First-principles data

Calculations on Cs₂TlSb₃O₆ (#5) with r²SCAN+rVV10 yield a calculated band-gap energy of 2.44 eV.

With HSE, we obtain for TaNbSe₂Br₂ (#31) a calculated band-gap energy of 1.15 eV.

Calculations on beta-brass (CuZn) with r²SCAN yield a calculated band-gap energy of 0.00 eV. Measurements on CuZn (Pm-3m) find a band gap of 0 eV (metallic, no gap).

With HSE, we obtain for Na₂SrS₂ (#164) a calculated band-gap energy of 4.02 eV.

Calculations on Ag2(NO3)Cl (Pnma) with HSE yield a calculated band-gap energy of 3.25 eV.

Calculations on Al4As2O9 (Pbam) with DD-r²SCANH with spin-orbit coupling yield a calculated band-gap energy of 6.60 eV.

Calculations on KAu5Cd4 (P4/mmm) with r²SCAN yield a calculated band-gap energy of 0.00 eV.

Calculations on KNaTeO₃ (#147) with HSE yield a calculated band-gap energy of 4.62 eV.